{"compound": "clean TiN(100)", "system": "reaction C3H7Cl2Si* + H2 → C3H8Cl2Si + H* at a full inhibitor layer of trichloro(propyl)silane (bound by Si(nPr)Cl3 → SiC3H7Cl2* + Cl*; 1.7 per nm²), 1.78 nm² cell, gas at 10 Pa", "method": "transition-state theory on optB88-vdW//r²SCAN+rVV10", "remark": "r2SCAN+rVV10 missed its lab check on layers' densities and losses", "Arrhenius activation energy of the reaction from the adsorbed state (250 °C) [eV]": 1.26, "log10 of the rate constant of the reaction from the adsorbed state in s⁻¹ (250 °C)": 0.1, "log10 of the reverse rate constant in s⁻¹ (250 °C)": 8.5, "Arrhenius activation energy of desorption of the gaseous product (250 °C) [eV]": 1.46, "log10 of the rate constant of desorption of the gaseous product in s⁻¹ (250 °C)": 3.6, "log10 of the reaction probability per collision (250 °C)": -17.7}
{"compound": "clean Ru(0001) surface", "system": "reaction Si(OH)(OtBu)3 → C12H27O4Si* + H* (by O-H scission; Si(OH)(OtBu)3 = tris(tert-butoxy)(hydroxy)silane) at a full inhibitor layer of butanethiol (bound by BuSH → C4H9S* + ½ H2; 5.7 per nm²), less one molecule per cell,, 1.57 nm² cell, gas at 10 Pa", "method": "transition-state theory on rev-vdW-DF2//r²SCAN+rVV10", "remark": "not checked against measurements; a structure isn't fully relaxed; a surface atom is drawn up, over an unknown barrier; from a constrained structure, not a true saddle; the inhibitors move aside, over an unknown barrier; with estimated vibrations", "Arrhenius activation energy of the reaction from the adsorbed state (250 °C) [eV]": 6.22, "log10 of the rate constant of the reaction from the adsorbed state in s⁻¹ (250 °C)": -46.5, "log10 of the reaction probability per collision (250 °C)": -60.9}
{"compound": "clean Mo(110) surface", "system": "reaction MoF6 → MoF4* + F* + F* at a full inhibitor layer of acetylacetone (enol) (bound by Hacac → C5H7O2* + ½ H2; 3.3 per nm²), 1.54 nm² cell, gas at 10 Pa", "method": "transition-state theory on r²SCAN+rVV10", "remark": "not checked against measurements; each molecule is taken to wait as the bound ion; the adsorbed precursor is ionized, so this holds only at about one per cell; the inhibitors move aside, over an unknown barrier; with estimated vibrations", "Arrhenius activation energy of the reaction from the adsorbed state (400 °C) [eV]": 0.23, "log10 of the prefactor of the reaction from the adsorbed state in s⁻¹ (400 °C)": 12.3, "log10 of the rate constant of the reaction from the adsorbed state in s⁻¹ (400 °C)": 10.6, "log10 of the forward rate per site in s⁻¹, ignoring the reverse reaction (400 °C)": 4.1}
{"compound": "amorphous Si3N4 with 4.3 NH2 and 4.3 NH per nm²", "system": "reaction N-H* + Ni(dmap)2 → N-Ni(dmap)* + Hdmap (Ni(dmap)2 = bis(1-dimethylamino-2-propoxo)nickel), 2.33 nm² cell, gas at 10 Pa", "method": "transition-state theory on rev-vdW-DF2//r²SCAN+rVV10", "remark": "this method missed its lab check on sticking probabilities; a lower, reacted state exists; a structure isn't fully relaxed; its edge-sharing tetrahedra may be unusually reactive; its electronic state is in doubt; one patch of a glass that a learned potential made; the slab has a lower form", "Arrhenius activation energy of the reaction from the adsorbed state (250 °C) [eV]": 1.15, "log10 of the rate constant of the reaction from the adsorbed state in s⁻¹ (250 °C)": 2.6, "log10 of the reaction probability per collision (250 °C)": -7.3}
{"compound": "amorphous MoO3 with 4.1 OH per nm² (a model of molybdenum's native oxide), carrying the product of O-H* + Ru(EtCp)(dmpd) → O-Ru(EtCp)* + Hdmpd", "system": "reaction Ru(EtCp)* + H2 → RuH(EtCp)* + H* (with that H on an atom that held the fragment), 1.46 nm² cell, gas at 10 Pa", "method": "transition-state theory on optB88-vdW//r²SCAN+rVV10", "remark": "not checked against measurements; from a constrained structure, not a true saddle; one patch of a glass that a learned potential made; the precursor's own reaction is doubtful; with estimated vibrations", "Arrhenius activation energy of the reaction from the adsorbed state (250 °C) [eV]": 0.77, "log10 of the rate constant of the reaction from the adsorbed state in s⁻¹ (250 °C)": 3.4, "log10 of the reverse rate constant in s⁻¹ (250 °C)": 6.9, "log10 of the forward rate per site in s⁻¹, ignoring the reverse reaction (250 °C)": -3.4}
{"compound": "clean W(110) surface", "system": "reaction LaCp3 → C15H14La* + H* (by C-H scission; LaCp3 = tris(cyclopentadienyl)lanthanum) at a full inhibitor layer of butanethiol (bound by BuSH → C4H9S* + ½ H2; 6.1 per nm²), 1.48 nm² cell, gas at 10 Pa", "method": "transition-state theory on rev-vdW-DF2//r²SCAN+rVV10", "remark": "not checked against measurements; from a constrained structure, not a true saddle; the inhibitors move aside, over an unknown barrier; with estimated vibrations", "Arrhenius activation energy of the reaction from the adsorbed state (250 °C) [eV]": 7.38, "log10 of the rate constant of the reaction from the adsorbed state in s⁻¹ (250 °C)": -60.1, "log10 of the reaction probability per collision (250 °C)": -73.5}
{"compound": "native-oxide model for ruthenium consisting of a disordered RuO₂ layer on Ru(0001) with 3.8 OH per square nanometre", "system": "reaction [C4H9S]* + Ru(EtCp)2 → EtCp* + [C4H9S]Ru(EtCp) (Ru(EtCp)2 = bis(ethylcyclopentadienyl)ruthenium) at a full inhibitor layer of butanethiol (bound by BuSH + OH* → C4H9S* + H2O; 3.8 per nm²), less one molecule per cell,, 1.57 nm² cell, gas at 10 Pa", "method": "transition-state theory on rev-vdW-DF2//r²SCAN+rVV10", "remark": "not checked against measurements; from a constrained structure, not a true saddle; its electronic state is in doubt; one patch of a glass that a learned potential made; the reference layer relaxed to a lower form; with estimated vibrations", "Arrhenius activation energy of the reaction from the adsorbed state (250 °C) [eV]": 2.86, "log10 of the rate constant of the reaction from the adsorbed state in s⁻¹ (250 °C)": -14.0, "log10 of the reaction probability per collision (250 °C)": -29.8}
{"compound": "amorphous SiO₂ with 4.1 OH per 100 Å² of surface", "system": "reaction O-H* + HfCl4 → O-HfCl3* + HCl at a full inhibitor layer of (tert-butyl)(dimethylamino)dimethylsilane (bound by SiMe2(tBu)(NMe2) + H* → SiC6H15* + C2H7N; 2.1 per nm²), 1.45 nm² cell, gas at 10 Pa", "method": "transition-state theory on HSE06-D3(BJ)//r²SCAN+rVV10", "remark": "not checked against measurements; one patch of a glass that a learned potential made; the slab has a lower form; with estimated vibrations", "Arrhenius activation energy of the reaction from the adsorbed state (250 °C) [eV]": 0.84, "log10 of the rate constant of the reaction from the adsorbed state in s⁻¹ (250 °C)": 5.0, "log10 of the reverse rate constant in s⁻¹ (250 °C)": 11.2, "log10 of the reaction probability per collision (250 °C)": -4.6}
{"compound": "bare Cu(111)", "system": "reaction HfCl4 → HfCl3* + Cl* at a full inhibitor layer of thiophene (bound by thiophene → C4H3S* + ½ H2; 4.7 per nm²), 1.48 nm² cell, gas at 10 Pa", "method": "transition-state theory on r²SCAN+rVV10", "remark": "not checked against measurements; the inhibitors move aside, over an unknown barrier; with estimated vibrations", "Arrhenius activation energy of the reaction from the adsorbed state (250 °C) [eV]": 1.29, "log10 of the prefactor of the reaction from the adsorbed state in s⁻¹ (250 °C)": 13.1, "log10 of the rate constant of the reaction from the adsorbed state in s⁻¹ (250 °C)": 0.6, "log10 of the reverse rate constant in s⁻¹ (250 °C)": 11.1, "log10 of the forward rate per site in s⁻¹, ignoring the reverse reaction (250 °C)": -7.4}
{"compound": "4H-SiC(0001) slab with every top-layer silicon atom terminated by one OH group", "system": "reaction O-H* + Hf(MeCp)2Me(OMe) → O-Hf(MeCp)2(OMe)* + CH4 (Hf(MeCp)2Me(OMe) = methoxo(methyl)bis(methylcyclopentadienyl)hafnium), 0.98 nm² cell, gas at 10 Pa", "method": "transition-state theory on rev-vdW-DF2//r²SCAN+rVV10", "remark": "this method missed its lab check on sticking probabilities; on the hexagonally stacked one of this polytype's two terraces; the saddle may be that of another motion", "Arrhenius activation energy of the reaction from the adsorbed state (250 °C) [eV]": 1.19, "log10 of the rate constant of the reaction from the adsorbed state in s⁻¹ (250 °C)": -1.1, "log10 of the reverse rate constant in s⁻¹ (250 °C)": -3.8, "log10 of the reaction probability per collision (250 °C)": -14.2}
{"compound": "O-MoO₂Br* product of O-H* + MoO₂Br₂ → O-MoO₂Br* + HBr on hydroxylated monoclinic ZrO₂(1̄11) with 4.5 bridging OH/nm²", "system": "reaction MoO2Br* + H2 → MoHO2* + HBr, 1.33 nm² cell, gas at 10 Pa", "method": "transition-state theory on r²SCAN+rVV10", "remark": "not checked against measurements; the adsorbed and transition states count from slightly different forms of the surface; the reference surface relaxed to a lower form", "Arrhenius activation energy of the reaction from the adsorbed state (250 °C) [eV]": 1.61, "log10 of the prefactor of the reaction from the adsorbed state in s⁻¹ (250 °C)": 11.4, "log10 of the rate constant of the reaction from the adsorbed state in s⁻¹ (250 °C)": -4.1}
{"compound": "aminated monoclinic HfO2(001), with 3.8 bridging NH2 and 3.8 bridging OH per nm²", "system": "reaction N-H* + MoO2Cl2 → N-MoO2Cl* + HCl at a full inhibitor layer of aniline (bound by aniline + NH2* → C6H6N* + NH3; 3.8 per nm²), less one molecule per cell,, 1.06 nm² cell, gas at 10 Pa", "method": "transition-state theory on ωB97M-V//r²SCAN+rVV10", "remark": "not checked against measurements; an unconfirmed saddle; the slab has a lower form; with estimated vibrations", "Arrhenius activation energy of the reaction from the adsorbed state (400 °C) [eV]": 0.83, "log10 of the rate constant of the reaction from the adsorbed state in s⁻¹ (400 °C)": 7.0, "log10 of the reverse rate constant in s⁻¹ (400 °C)": 9.1, "log10 of the reaction probability per collision (400 °C)": 0.0}